Computed values

Crystal & Space group & System & Method & Remark & Result \\
\hline
bare (110) surface of rutile TiO₂ & - & O atom (in ClMoO2; bonded to Mo, and to Ti of the surface) of reacted MoO2Cl2 (split into ClMoO2 (on O and Ti) and Cl (on Ti)), surface coverage 0.87 nm⁻² & r2SCAN ΔSCF on r2SCAN+rVV10 geometries & not checked against measurements; other products may be lower & O 1s BE shift (reference: O attached to Mo in MoO₂Cl₂ vapor) -1.46 eV; initial-state contribution to the O 1s core-level shift relative to O bonded to Mo in gas-phase MoO₂Cl₂ 0.06 eV; final-state contribution to the O 1s core-level shift relative to O bonded to Mo in gas-phase MoO₂Cl₂ -1.52 eV \\
a-Al₂O₃/a-InGa₃Zn₂O₈ stack & - & O atom (bonded to 3 Ga at 1.96 to 2.02 Å and 1 In at 2.24 Å; 3.0 Å from the defect's centre; 6.3 Å into the amorphous InGa3Zn2O8 from the other interface) at interstitial O (charge -2; 6.5 Å into the amorphous InGa3Zn2O8 from the interface) in a stack & PBEsol ΔSCF on HSE06 geometries & atoms' shifts narrowly missed their lab check; one small model of the interface; includes a wider rearrangement of the stack; atoms move off their sites & ΔBE(O 1s) vs. the interior mean of defect-free amorphous InGa₃Zn₂O₈ -0.99 eV; initial-state (IS) core-level shift ΔE_IS of O 1s, with the mean binding energy inside the defect-free amorphous InGa₃Zn₂O₈ taken as zero -0.98 eV; screening contribution to the O 1s binding-energy shift with respect to the average inside the a-InGa₃Zn₂O₈ without the defect -0.01 eV \\
amorphous In-Zn oxide (In:Zn = 1:5) & - & O atom (neighbours Zn at 1.95 Å (which has 4 O), Zn at 2.02 Å (4 O), Zn at 2.03 Å (4 O), Zn at 2.34 Å (3 O); 2.5 Å from the defect) at an O vacancy holding one H (charge -1; as H on metal; the missing O was bonded to 1 In and 3 Zn; nearest metals Zn at 1.7 Å, Zn at 1.9 Å, In at 2.1 Å, Zn at 2.6 Å and Zn at 2.9 Å) & HSE06 ΔSCF on r2SCAN geometries & not checked against measurements; a learned potential made the glass; it may ionize in a larger cell; metals trap two of the electrons, and in HSE06 such forms are almost never as stable as charge +1; without the cell's charged background, about 0.2 eV higher per unit of positive charge & XPS chemical shift ΔE_b of the O 1s level relative to its mean in the defect-free film -0.62 eV \\
amorphous HfO2 on amorphous InGa3Zn2O8 & - & O atom (bonded to 3 Hf at 2.01 to 2.17 Å; 3.9 Å from the defect's centre; 3.0 Å into the amorphous HfO2 from the interface) at an O vacancy with added 2 F (charge 0; 0.3 Å into the amorphous HfO2 from the interface) in a stack & r2SCAN ΔSCF on HSE06 geometries & atoms' shifts narrowly missed their lab check; one small model of the interface & change in the same atom's O 1s binding energy on introducing the defect -0.58 eV \\
(2×2)-O_hcp/Ru(0001) at θ_O = 0.25 & - & O atom (bonded to S) of intact adsorbed MeSO3H, surface coverage 0.99 nm⁻² & PBEsol ΔSCF on r2SCAN+rVV10 geometries & not checked against measurements; at best metastable, as a reacted form is lower & core-level O 1s binding-energy shift (relative to O bonded to S in gaseous MeSO3H, 1.43 Å from its heavy neighbour, after adding the adsorbate-free surface's work function) -1.28 eV \\
nitrided SiO₂ on Si₀.₇₅Ge₀.₂₅(110) coherently strained to Si & - & O atom (bonded to 2 Si at 1.62 Å with an angle of 128°; 3.1 Å from the defect's centre; 2.1 Å into the amorphous SiO2 from the interface) at an N dangling bond (backed by two Si) with O in place of the N (charge 0; 0.1 Å into the amorphous SiO2 from the interface) in a stack & HSE06 ΔSCF & atoms' shifts narrowly missed their lab check; one small model of the interface & change in the same atom's O 1s binding energy on introducing the defect -0.26 eV \\
a-InGaO (In:Ga = 1:2) & - & O atom (of a hydroxyl; neighbours Ga at 1.87 Å (which has 4 O), Ga at 1.96 Å (6 O); H at 0.976 Å; 0.98 Å from the defect) at interstitial H (charge +1; as a hydroxyl; nearest metals Ga at 2.4 Å, Ga at 2.5 Å, In at 3.0 Å, Ga at 3.2 Å and Ga at 3.3 Å) & HSE06 ΔSCF on r2SCAN geometries & a learned potential made the glass; includes a lasting rearrangement of the glass; without the cell's charged background, about 0.2 eV higher per unit of positive charge & XPS chemical shift ΔE_b of the O 1s level relative to its mean in the defect-free film 1.58 eV \\
HfO₂/SiO₂ gate stack on Si₀.₇₅Ge₀.₂₅(001) biaxially strained to Si & - & O atom (bonded to 1 Si at 1.62 Å and 1 Al at 1.70 Å with an angle of 139°; bonded to the added Al; at the Si0.75Ge0.25/SiO2 interface at the channel's upper face) at a Si dangling bond (backed by one Ge, one O and one Si) with Al in place of the Si (charge 0; 0.7 Å into the Si0.75Ge0.25 from the Si0.75Ge0.25/SiO2 interface at the channel's upper face) in a stack & r2SCAN ΔSCF on HSE06 geometries & atoms' shifts narrowly missed their lab check; one small model of the interface; the alloy is an ordered stand-in & O 1s XPS chemical shift from the mean line inside the amorphous SiO₂ on the top face of the channel in the defect-free stack -1.64 eV \\
(110) silicon with HfO₂ over an interlayer of SiO₂ & - & O atom (bonded to 1 Si at 1.63 Å and 2 Hf at 2.10 to 2.40 Å; 2.3 Å from the defect's centre; 0.3 Å into the amorphous HfO2 from the SiO2/HfO2 interface nearest the channel's upper face) at an O vacancy (charge 0; 0.9 Å into the amorphous HfO2 from the SiO2/HfO2 interface nearest the channel's upper face) in a stack & r2SCAN ΔSCF on HSE06 geometries & atoms' shifts narrowly missed their lab check; one small model of the interface & change in the same atom's O 1s binding energy on introducing the defect 0.35 eV \\
Mo(110), with half a layer of O in threefold hollows (2×1) & - & O atom (in C4H10O3P; bonded to P, and to 2 Mo of the surface) of reacted BuPO3H2 (split into C4H10O3P (on Mo) and H (on O)), coverage 0.55 per nm² & PBEsol ΔSCF on r2SCAN+rVV10 geometries & not checked against measurements; other products may be lower & core-level O 1s binding-energy shift (relative to O bonded to P in gaseous BuPO3H2, after adding the adsorbate-free surface's work function) 0.22 eV \\
cubic yttrium oxide & Ia-3 & substitutional Bi impurity at the Y site (BiY), charge 0, on the Y site with 6 O at 2.28 Å, atom: O with 3 Y at 2.24 to 2.34 Å and 1 Bi at 2.37 Å, 2.4 Å from the defect & r2SCAN ΔSCF & such values missed their lab check & change in oxygen 1s binding energy from its perfect-crystal value -0.06 eV; initial-state component of the oxygen 1s XPS chemical shift, referenced to the defect-free host 0.21 eV; final-state relaxation contribution to the O 1s BE shift from the perfect-lattice value -0.27 eV \\
hydroxyl-covered monoclinic HfO₂(-111) with OH densities of 2.3 nm⁻² (terminal) and 2.3 nm⁻² (bridging) & - & O atom (bonded to H and C, and to Hf of the surface; donating 2 H bonds to O) of intact adsorbed 2,2,6,6-tetramethyl-3,5-heptanedione (enol), surface coverage 0.57 nm⁻² & r2SCAN ΔSCF on r2SCAN+rVV10 geometries & not checked against measurements; at best metastable, as a reacted form is lower & core-level O 1s binding-energy shift (relative to O bonded to H and C in gaseous Hthd) 0.63 eV; initial-state part of the O 1s shift (relative to O bonded to H and C in gaseous Hthd) 1.77 eV; final-state (screening) part of the O 1s shift (relative to O bonded to H and C in gaseous Hthd) -1.14 eV \\
a-InZnO (In:Zn = 1:1) & - & O atom (neighbours Zn at 1.90 Å (which has 4 O), Zn at 1.92 Å (3 O), In at 2.22 Å (5 O), Zn at 2.27 Å (5 O); 3.02 Å from the defect) at interstitial H (charge -1; as H on metal; nearest metals Zn at 1.6 Å, Zn at 1.6 Å, In at 2.9 Å, In at 2.9 Å and In at 3.2 Å) & r2SCAN ΔSCF & not checked against measurements; a learned potential made the glass; usually not the lowest form at this charge; includes a lasting rearrangement of the glass; without the cell's charged background, about 0.2 eV higher per unit of positive charge & XPS chemical shift ΔE_b of the O 1s level relative to its mean in the defect-free film -0.12 eV \\
monoclinic HfO₂(001) slab supported on non-crystalline SiO₂ & - & O atom (bonded to 2 Hf at 1.95 to 1.97 Å with an angle of 112°; 4.5 Å from the defect's centre; 0.3 Å into the monoclinic HfO2 from the interface) at interstitial H (charge -1; 4.1 Å into the amorphous SiO2 from the interface) in a stack & r2SCAN ΔSCF on HSE06 geometries & atoms' shifts narrowly missed their lab check; one small model of the interface & change in the same atom's O 1s binding energy on introducing the defect -2.45 eV \\
a-InGaO (In:Ga = 2:1) & - & O atom (neighbours Ga at 1.85 Å (which has 4 O), In at 2.10 Å (5 O), In at 2.30 Å (5 O); 2.93 Å from the defect) at an O vacancy holding one H (charge -1; as H on metal; the missing O was bonded to 2 In and 2 Ga; nearest metals In at 1.9 Å, Ga at 2.1 Å, In at 2.2 Å, Ga at 2.3 Å and Ga at 3.4 Å) & LAK ΔSCF on r2SCAN geometries & not checked against measurements; a learned potential made the glass; it may ionize in a larger cell; metals trap two of the electrons, and in HSE06 such forms are almost never as stable as charge +1; includes a lasting rearrangement of the glass; without the cell's charged background, about 0.2 eV higher per unit of positive charge & XPS chemical shift ΔE_b of the O 1s level relative to its mean in the defect-free film -0.57 eV \\
a-Al₂O₃/a-InGaZnO₄ stack & - & O atom (bonded to 1 W at 1.82 Å, 1 Ga at 1.94 Å and 1 In at 2.40 Å; bonded to the added W; 2.5 Å into the amorphous InGaZnO4 from the interface) at W on Ga's site with added F (charge +2; at the interface) in a stack & r2SCAN ΔSCF on HSE06 geometries & atoms' shifts narrowly missed their lab check; one small model of the interface; includes a wider rearrangement of the stack; atoms move off their sites & ΔBE(O 1s) vs. the interior mean of defect-free amorphous InGaZnO₄ 1.86 eV \\
a-Al₂O₃/a-In₃GaZn₂O₈ stack & - & O atom (bonded to 1 C at 1.30 Å and 1 In at 2.22 Å with an angle of 110°; bonded to the added C; 1.4 Å into the amorphous In3GaZn2O8 from the interface) at C on O's site with added H (charge +7; 0.6 Å into the amorphous In3GaZn2O8 from the interface) in a stack & PBEsol ΔSCF on HSE06 geometries & atoms' shifts narrowly missed their lab check; one small model of the interface; includes a wider rearrangement of the stack; an unsure alignment; atoms move off their sites & ΔBE(O 1s) vs. the interior mean of defect-free amorphous In₃GaZn₂O₈ 2.32 eV; initial-state (IS) core-level shift ΔE_IS of O 1s, with the mean binding energy inside the defect-free amorphous In₃GaZn₂O₈ taken as zero 1.21 eV; screening contribution to the O 1s binding-energy shift with respect to the average inside the a-In₃GaZn₂O₈ without the defect 1.11 eV \\
rock-salt magnesium oxide & - & Na-vacancy pair (NaMg–VO), charge -1, atom: O with 5 Mg at 2.01 to 2.09 Å and 1 Na at 2.24 Å, 2.2 Å from the defect & HSE06 ΔSCF on r2SCAN geometries & such values missed their lab check & change in oxygen 1s binding energy from its perfect-crystal value -0.80 eV \\
hexagonal La2O3 & P-3m1 & Hf on La's site, charge +1, on the O site with 4 La at 2.37 to 2.45 Å, atom: O with 1 Hf at 2.17 Å and 4 La at 2.61 to 2.87 Å, 2.2 Å from the defect & r2SCAN ΔSCF & such values missed their lab check & ΔE_B(O 1s) relative to the same site in the perfect lattice 0.53 eV; O 1s binding energy minus its site-averaged value in the defect-free lattice 0.27 eV; initial-state contribution to the O 1s core-level shift relative to the same site in the perfect crystal 0.37 eV; final-state relaxation contribution to the O 1s BE shift from the perfect-lattice value at the same site 0.16 eV \\
amorphous phase of In-Ga-Zn-O with 1:1:2 cation stoichiometry & - & O atom (neighbours Ga at 1.82 Å (which has 4 O), Ga at 1.91 Å (4 O), Zn at 1.99 Å (4 O); 3.55 Å from the defect) at interstitial H (charge -1; as H on metal; nearest metals Ga at 1.7 Å, In at 1.9 Å, Zn at 2.8 Å, Zn at 2.9 Å and Zn at 3.2 Å) & HSE06 ΔSCF on r2SCAN geometries & not checked against measurements; a learned potential made the glass; usually not the lowest form at this charge; without the cell's charged background, about 0.2 eV higher per unit of positive charge & XPS chemical shift ΔE_b of the O 1s level relative to its mean in the defect-free film 0.27 eV \\
fluorinated wurtzite ZnO(10-10), with 11.9 F per nm² & - & O atom (bonded to C, and to Zn of the surface) of intact adsorbed HCOOH, coverage 0.75 per nm² & HSE06 ΔSCF on r2SCAN+rVV10 geometries & not checked against measurements; the surface is metastable, as it has a lower form; at best metastable, as a reacted form is lower & O 1s BE shift (reference: O attached to C in HCOOH vapor) 0.39 eV \\
a-InGaO (In:Ga = 1:1) & - & O atom (of a hydroxyl; neighbours Ga at 2.03 Å (which has 5 O), Ga at 2.10 Å (5 O), In at 2.31 Å (6 O); H at 0.971 Å; 0.97 Å from the defect) at interstitial H (charge +1; as a hydroxyl; nearest metals Ga at 2.5 Å, In at 2.6 Å, Ga at 2.6 Å, Ga at 2.7 Å and In at 2.8 Å) & HSE06 ΔSCF on r2SCAN geometries & a learned potential made the glass; includes a lasting rearrangement of the glass; without the cell's charged background, about 0.2 eV higher per unit of positive charge & XPS chemical shift ΔE_b of the O 1s level relative to its mean in the defect-free film 1.49 eV \\
hydroxyl-covered (0001) face of alpha-Al₂O₃ bearing 15.3 bridged OH groups per square nanometre & - & surface O atom (bonded to H and 2 Al, and to Zr of the adsorbate; level with the adsorbate-free surface's top heavy atom) beside the adsorbed product of the step O-H* + O-ZrCl3* → (O)2ZrCl2* + HCl (earlier: ZrCl4 binds at O-H and loses Cl as HCl), surface coverage 0.73 nm⁻² & r2SCAN ΔSCF on r2SCAN+rVV10 geometries & its lab check passed, but had no case like this; the product may have lower forms & oxygen 1s core-electron binding energy shift (ΔCEBE) from the same level in the substrate 2.11 eV; O 1s initial-state shift vs. the substrate line 1.66 eV; ΔBE_final(O 1s) vs. substrate peak 0.45 eV \\
a-HfO₂/a-In₃GaZn₂O₈ stack & - & O atom (bonded to 3 Hf at 2.03 to 2.14 Å; 2.7 Å from the defect's centre; 4.0 Å into the amorphous HfO2 from the interface) at interstitial O (charge -2; 2.7 Å into the amorphous HfO2 from the interface) in a stack & r2SCAN ΔSCF on HSE06 geometries & atoms' shifts narrowly missed their lab check; one small model of the interface; includes a wider rearrangement of the stack; atoms move off their sites & ΔBE(O 1s) vs. the interior mean of defect-free amorphous HfO₂ -0.76 eV \\